| Compound | System | Functional | Result |
|---|---|---|---|
| aqueous [MnF3(H2O)3]⁻ | distorted octahedral, sextet | ωB97M-V/SMD//B3LYP-D4 with no outer waters | Mn–F Wiberg bond index 0.23; Wiberg bond index for Mn–O(aqua) 0.10 |
| aqueous [MnF(OH)(H2O)4]⁺ | octahedral, quintet | ωB97M-V/SMD//B3LYP-D4 with no outer waters | Mn–F Wiberg bond index 0.46; Wiberg index for the manganese–hydroxide bond 0.69; min. Mn–O(aqua) Wiberg bond order (WBO) 0.19; max Wiberg BO for Mn–aqua bonds 0.21 |